SrPuO4(11-20) (space group R-3m), 7.8 Å slab by MS-B86bl (remark: doubtful) → work function 3.65 eV